DFT results

PBEsol gives CoMn2Pt (P4/mmm, #123) a density ρ of 12.98 g cm⁻³, a ⟨d_NN⟩ of 2.528 angstrom, an avg. distance from Co to its 12 NNs of 2.544 angstrom and an avg. distance from Mn to its 12 NNs of 2.544 angstrom. r²SCAN predicts that Mo2NbV (P4/mmm, #123) has a density ρ of 8.959 g cm⁻³, a ⟨d_NN⟩ of 2.724 angstrom, a lattice parameter a of 4.443 angstrom, a unit cell dimension c of 3.153 angstrom and a mean distance d_avg of the 8 nearest atoms from the V site of 2.724 angstrom. r²SCAN+D3(BJ) gives GeS3Se7Zr4 (P3m1, #156) a density ρ of 4.984 g cm⁻³, a ⟨d_NN⟩ of 2.614 angstrom, a lattice parameter a of 3.711 angstrom, a unit cell dimension c of 30.34 angstrom and a mean distance d_avg of the 6 nearest atoms from the Ge site of 2.592 angstrom. HSE06 gives calcium magnesium oxide (CaMgO2) (P4/nmm, #129) a density ρ of 3.152 g cm⁻³, a ⟨d_NN⟩ of 2.032 angstrom, a lattice parameter a of 3.739 angstrom, a unit cell dimension c of 7.263 angstrom and a mean distance d_avg of the 14 nearest atoms from the Ca site of 2.933 angstrom.